When a sheet of NbSn3S8 is calculated with r2SCAN+rVV10, the WF is 5.8 eV. We ran DFT-HSE06 on the (100) MnFeSi2 surface (P2_1, monoclinic) (13.3 Å thin film) (remark: doubtful) and found that its WF is 4.3 eV. We ran DFT-r2SCAN on the (10-10) VAu3 surface (P6_3/mmc, hexagonal) (9.9 Å thin film) (remark: not the ground state) and found that its WF is 4.9 eV. We ran DFT-HSE06 on the (110) Rb4Hg2O surface (C2/m, monoclinic) (8.2 Å thin film) and found that its WF is 1.8 eV. When the (110) AgCuSn surface (F-43m, cubic) (6.4 Å thin film) is calculated with DFT-HSE06 (remark: doubtful), the WF is 4.3 eV. When the (100) surface of PdAuSn6Sb2 (C2) (17.4 Å film) is calculated with DFT-r2SCAN (remark: doubtful: the cells may differ in a second way, such as a distortion that only some of them made, so their differences needn't come from the stated change), the WF is 4.3 eV. We ran DFT-r2SCAN on the (001) Au2Al surface (I4_1/amd, tetragonal) (5.7 Å thin film) and found that its WF is 4.8 eV. When the (10-10) C14 Laves phase UNi2 surface (4.2 Å thin film) is calculated with DFT-PBEsol, the WF is 3.7 eV. When the (11-20) Ti4C2PSe surface (P-6m2, hexagonal) (8.0 Å thin film) is calculated with SOGGA, the WF is 4.2 eV. We ran GAM on the (101) Ta5W4Al surface (P4/mmm, tetragonal) (9.6 Å thin film) and found that its WF is 3.8 eV. When the (100) GdCu2Ge2 surface (I4/mmm, tetragonal) (6.0 Å thin film) is calculated with DFT-HSE06, the WF is 4.2 eV. When a sheet of TiTe (P4/nmm, tetragonal) (1 ML) is calculated with DFT (LDA), the WF is 4.0 eV. When the (010) La3Ni4Ga2 surface (C2/m, monoclinic) (6.3 Å thin film) is calculated with DFT-HSE06, the WF is 2.8 eV. We ran LDA+U on the (100) NaMn3O6 surface (C2/m, monoclinic) (9.4 Å thin film) and found that its WF is 6.4 eV. When the (110) surface of Mo4Cr5 (I4/mmm) (18.9 Å film) is calculated with MS1, the WF is 4.7 eV. When the (110) MgHfNiZn surface (F-43m, cubic) (8.9 Å thin film) is calculated with DFT-r2SCAN, the WF is 4.1 eV. When a (110) film of WIr (thickness ~8 Å, Rh replacing the outermost Ir atoms) is calculated with DFT-r2SCAN, the WF is 4.2 eV. When the (001) surface of Ba3Ag4Sn2 (C2/m) (9.3 Å film) is calculated with DFT-r2SCAN, the WF is 3.5 eV. When the (10-10) SrAgIn surface (P-62m, hexagonal) (6.7 Å thin film) is calculated with r2SCAN+SOC, the WF is 2.5 eV. When a sheet of VTaCSe2 (P3m1, trigonal) (1 ML) is calculated with DFT (LDA) (remark: doubtful), the WF is 5.1 eV. We ran DFT-r2SCAN on the (010) MgY3Ir3Zn2 surface (Amm2, orthorhombic) (6.1 Å thin film) and found that its WF is 3.1 eV. We ran r2SCAN-L on the (110) CaZn3Ge2 surface (C2/m, monoclinic) (7.8 Å thin film) and found that its WF is 3.2 eV. We ran optB88-vdW on the (101) Ti4WGe3 surface (I4/mcm, tetragonal) (11.3 Å thin film) and found that its WF is 4.1 eV. We ran DFT-HSE06 on the (101) TiPd3Zn2 surface (P4/mmm, tetragonal) (11.0 Å thin film) and found that its WF is 4.2 eV.